silicon (111), monolayer hydrogen-terminated (one H per top Si atom), after 0.9 H per nm² are replaced by bromine (1.15 nm² cell) was studied in r²SCAN+rVV10 (remark: from a provisional projection), where its mean Br-Si ICOHP (added Br bonded to 1 Si) equals -5.96 eV and its mean Br-Si bond order ICOBI (added Br bonded to 1 Si) equals 0.88.